Formula  Space group  Theory  Average volume per atom [Å^3/atom]
K4AgAu3C8  Fmmm  DFT (r2SCAN)  24.6